Calculated properties

## CrPd3Cu3 in P63/m, (0001)-oriented surface, 4.4-Å-thick slab
r²SCAN results
remark: not the ground state
work function: 4.91 eV

## WV2O6 in P42/mnm, (100) surface, 7.0 Å film
PBEsol results
work function: 5.26 eV

## LaNiAu2 in Cmcm, (010) surface, 14.6 Å film
r2SCAN+rVV10 results
work function: 2.71 eV

## La3Cu2Sn2 in Immm, (100)-oriented surface, 10.9-Å-thick slab
LDA results
remark: doubtful
work function: 3.52 eV

## Nb2Rh in I4/mcm, (101)-oriented surface, 6.0-Å-thick slab
HSE06 results
work function: 4.25 eV

## Ru2Co2CuAl5 in P4/mmm, (101)-oriented surface, 11.6-Å-thick slab
HSE06 results
work function: 3.88 eV

## SrCaPtAl in R3m, (11-20)-oriented surface, 10.8-Å-thick slab
PBEsol results
work function: 3.12 eV

## Ni4ZnO5 in C2/m, (100)-oriented surface, 4.3-Å-thick slab
r²SCAN results
remark: not the ground state; doubtful
work function: 6.62 eV